Y2CrMnO6 [P-6m2], -1.2% biaxial strain in the (10-10) plane by PBE → net magnetic moment μ 0.70 μB per atom
VNbO4 [Pc] by HSEsol → net magnetic moment μ 0.33 μB per atom
KMn2As2 [I4/mmm] by PBE (remark: not the ground state) → net magnetic moment μ 0.76 μB per atom
AgMnCu<sub>2</sub>F<sub>7</sub> [C2/m] by r2SCAN → net magnetic moment μ 0.57 μB per atom
Y2Mo2O7 [Fd-3m] by PBEsol → net magnetic moment μ 0.36 μB per atom
Cu<sub>3</sub>O<sub>4</sub> [Fd-3m], lattice parameters set to Co<sub>3</sub>O<sub>4</sub> values by PBEsol → net magnetic moment μ 0.29 μB per atom
La<sub>3</sub>FeAl<sub>2</sub>O<sub>9</sub> [P4/mmm] by PBE (remark: doubtful: the k-mesh, or the interpolation on it, may be too coarse) → net magnetic moment μ 0.16 μB per atom
HfVSe<sub>4</sub> [P2/m] by PBE+D3(BJ) → net magnetic moment μ 0.19 μB per atom
Co<sub>3</sub>PdSiGe [Pm] by PBE → net magnetic moment μ 0.31 μB per atom
CoV<sub>2</sub>RuO<sub>6</sub> [R3], +1% (0001) biaxial strain by PBEsol → net magnetic moment μ 0.30 μB per atom
La<sub>2</sub>RuAlO<sub>6</sub> [I4/m] by LDA+U → net magnetic moment μ 0.10 μB per atom
Fe<sub>3</sub>NiB<sub>4</sub> [Cm], ε_[100] = -0.5%, uniaxial by PBE → net magnetic moment μ 0.20 μB per atom